{"formula": "monoclinic mercuric molybdate", "sg": "#15", "xc": "DFT-r2SCAN", "lattice thermal conductivity in its best direction at 300 K by the Boltzmann equation in r2SCAN [W/(m K)]": 4.82}
{"formula": "Cs2PtS2", "sg": "Immm", "xc": "r2SCAN+rVV10", "lattice thermal conductivity along a at 300 K by the Boltzmann equation in r2SCAN [W/(m K)]": 10.00, "lattice thermal conductivity along b at 300 K by the Boltzmann equation in r2SCAN [W/(m K)]": 2.01, "lattice thermal conductivity along c at 300 K by the Boltzmann equation in r2SCAN [W/(m K)]": 2.28, "free path beyond which half of the heat is carried at 300 K by the Boltzmann equation in r2SCAN [nm]": 20.8, "mean lattice thermal conductivity with one isotope of each element at 300 K by the Boltzmann equation in r2SCAN [W/(m K)]": 4.80, "share of the heat-carrying phonons' scattering that is by four-phonon collisions at 300 K by the Boltzmann equation in r2SCAN [%]": 13.1}
{"formula": "orthorhombic BaCuScTe₃", "sg": "#63", "case": "wavelength: 405, thickness: 500, diameter: 20, bias: 1.2, gap: HSE06, bands: semilocal", "xc": "a photodiode's simulation (drift-diffusion, with HSE06's gap and AMSET on r2SCAN's bands)", "photodiode bandwidth [GHz]": 14.01, "quantum efficiency at 405 nm [%]": 100, "bandwidth-efficiency product [GHz]": 14.01, "saturation current density [A/cm²]": 1748.3}
{"formula": "SiSe", "sg": "P21/c", "case": "temperature: 300", "xc": "Boltzmann equation in r2SCAN+rVV10", "mean lattice thermal conductivity at 300 K by the Boltzmann equation in r2SCAN [W/(m K)]": 8.60, "lattice thermal conductivity in its worst direction at 300 K by the Boltzmann equation in r2SCAN [W/(m K)]": 1.01, "ratio of the best direction's lattice thermal conductivity to the worst's at 300 K by the Boltzmann equation in r2SCAN": 14.71, "mean width of the phonons, as a share of their frequency, at 300 K by the Boltzmann equation in r2SCAN [%]": 1.06, "share of the lattice thermal conductivity that is tunnelling between modes at 300 K by the Boltzmann equation in r2SCAN [%]": 1.19}
{"formula": "CuInTeS", "sg": "I212121", "xc": "r2SCAN+rVV10", "lattice thermal conductivity along a at 300 K by the Boltzmann equation in r2SCAN [W/(m K)]": 6.07, "lattice thermal conductivity along b at 300 K by the Boltzmann equation in r2SCAN [W/(m K)]": 5.79, "lattice thermal conductivity along c at 300 K by the Boltzmann equation in r2SCAN [W/(m K)]": 4.57, "free path beyond which half of the heat is carried at 300 K by the Boltzmann equation in r2SCAN [nm]": 100.6, "mean lattice thermal conductivity with one isotope of each element at 300 K by the Boltzmann equation in r2SCAN [W/(m K)]": 5.54, "share of the heat-carrying phonons' scattering that is by four-phonon collisions in r2SCAN with dispersion forces at 300 K [%]": 19.5}
{"formula": "rhombohedral Mg₈Mn₃O₁₁", "sg": "#166", "xc": "r2SCAN+U", "net moment [μB/atom]": 0.0}
{"formula": "triclinic O₂₄TiV₁₅", "sg": "#1", "xc": "r2SCAN+U with the gap of HSE06, with independent particles", "film's extinction coefficient k at 365 nm": 0.41, "film's refractive index n at 365 nm": 2.15}
{"formula": "tetragonal Al₆Fe₅", "sg": "#139", "xc": "DFT-r2SCAN", "net moment [μB/atom]": 0.0}